Q: What does mBEEF give for SO2 in P1 (at 1 GPa)?
A: The computed Eg (direct) is 3.535 eV.

Measurements on CdSe (hexagonal, P63mc) find a band gap of 1.74 eV.
Q: What does HSE06 hybrid DFT give for CdSe in Pmmn?
A: The computed Eg (direct) is 1.593 eV.

Q: What does HISS give for Mg2Sc2MoWO8 in No. 12 (under an applied pressure of 15 GPa) (remark: not the ground state)?
A: The computed Eg (direct) is 2.602 eV and the maximum site-projected spin moment is 1.720 Bohr magnetons.

Task: estimate the DFT (PBEsol) result for CdZn4SSe4 in No. 119.
Answer: computed Eg (direct) 1.079 eV

Task: estimate the HSE06 hybrid DFT result for K2RbYI6 in R3.
Answer: computed Eg (direct) 4.726 eV

Task: estimate the HSE06 hybrid DFT result for Mg4Nb2O9 in P63/m.
Answer: computed Eg (direct) 5.594 eV

Task: estimate the DFT (PBEsol) result for TlVBr6 in No. 12.
Answer: computed Eg (direct) 0.310 eV

Q: What does PBEsol+D3(BJ) give for NaLiZnSnSe4 in No. 7 (in the NaLiZnGeSe4 lattice)?
A: The computed Eg (direct) is 1.423 eV.

Task: estimate the DD-RSH-CAM result for CaSn2Se3 in No. 164.
Answer: computed Eg (direct) 0.639 eV

Q: What does r2SCAN+D3(BJ) give for Y2In2AlN5 in No. 166 (+3% shear, axes [0001] and [11-20])?
A: The computed Eg (direct) is 2.057 eV.

Task: estimate the GW (G₀W₀@HSE06) result for SrLa2S2F4 in No. 139 (+0.5% (001) biaxial strain).
Answer: computed Eg (direct) 3.675 eV

Q: What does DFT-LDA give for Pb5CdSe3Te3 in No. 156?
A: The computed Eg (direct) is 0.535 eV.